Computed values

Compound & Symmetry & Case & Functional & Remark & Result \\
\hline
Hf$_8$Al$_3$Ge & P422 & Zn$_\text{Al}$ defect (site 2 of 3), 1-in-6 replacement & DFT-PBEsol & - & DOS within ~0.4 eV of E$_F$ 0.890 states/eV per atom \\
ordered NbMoSe$_3$Te$_{0.5}$S$_{0.5}$ & P3m1 & - & DFT (LDA) & - & DOS within ~0.4 eV of E$_F$ 0.445 states/eV per atom \\
TaMoTe4 & P-6m2 & Sb substituting for Mo, 1 in 4 & r²SCAN+rVV10 & doubtful & DOS within ~0.4 eV of E$_F$ 0.578 states/eV per atom \\
Hf$_2$Zr$_3$TaN$_6$ & P3m1 & Nb$_\text{Hf}$ defect (site 2 of 2), dopant: Nb, 16.7% & LAK & - & DOS within ~0.4 eV of E$_F$ 0.305 states/eV per atom \\
TiTaGe$_2$Si$_2$ & C2 & In$_\text{Si}$ defect (10-fold site), dopant: In, 8.33% & DFT-PBEsol & - & DOS within ~0.4 eV of E$_F$ 0.309 states/eV per atom \\
Nb$_2$CAs MAX phase & - & - & rSCAN & - & DOS within ~0.4 eV of E$_F$ 0.341 states/eV per atom \\
Ti2HfCN2 & I4/mmm & neutral Hf-on-Ti antisite, 30-atom cell & DFT (r2SCAN) & - & DOS within ~0.4 eV of E$_F$ 0.333 states/eV per atom \\
Ag & Fm-3m & Pd substituting for Ag, 12.5% Pd & DFT (r2SCAN) & doubtful & DOS within ~0.4 eV of E$_F$ 0.252 states/eV per atom \\
W$_2$MoCrN$_4$ & Cm & neutral V$_\text{N}$ defect (next to 3 Cr and 3 W), calculated in a cell of 24 atoms & DFT (r2SCAN) & doubtful & DOS within ~0.4 eV of E$_F$ 0.481 states/eV per atom \\
B1 zirconium nitride & - & - & r²SCAN+SOC & - & DOS within ~0.4 eV of E$_F$ 0.314 states/eV per atom \\
B1 indium nitride & - & neutral H$_\text{i}$ defect, calculated in a cell of 32 atoms & DFT-PBEsol & - & DOS within ~0.4 eV of E$_F$ 0.053 states/eV per atom \\
Ta$_3$V$_3$B$_4$ & P2/m & - & r²SCAN+SOC & - & DOS within ~0.4 eV of E$_F$ 0.339 states/eV per atom \\
Zr$_2$NbWC$_4$ & P$\bar{1}$ & - & DFT-PBEsol & - & DOS within ~0.4 eV of E$_F$ 0.323 states/eV per atom \\
Mn2AlB2 MAB phase & Cmmm & Pb substituting for Al, 20% Pb & RPBE & - & DOS within ~0.4 eV of E$_F$ 0.593 states/eV per atom; electron spin polarization in an energy window around E$_F$ 13.45 %; net spin magnetisation per cell 4.59 μB; maximum site-projected spin moment 0.524 μB \\
MnNi$_3$Al$_2$ & P4/mmm & - & DFT (r2SCAN) & - & DOS within ~0.4 eV of E$_F$ 0.481 states/eV per atom; electron spin polarization in an energy window around E$_F$ -27.18 %; maximum site-projected spin moment 3.822 μB \\
CoNi$_3$Si$_4$ & Pm & - & DFT (r2SCAN) & - & DOS within ~0.4 eV of E$_F$ 0.268 states/eV per atom \\